{"compound": "tetragonal Ca₃BiClBr₂", "space_group": "#123", "method": "SevenNet-0+D3(BJ) (machine-learned potential)", "formation energy from the elements [eV per atom]": -1.79}
{"compound": "rhombohedral In₄C₃", "space_group": "#166", "system": "+4.5% uniaxial deformation along [112̄0], cell otherwise fixed", "method": "DFT (r2SCAN)", "electronic DOS in a window of about ±0.2 eV centered on the Fermi energy [states/eV per atom]": 0.031, "strain energy [meV atom⁻¹]": 19.87, "uniaxial stress (tension positive) [GPa]": 8.092}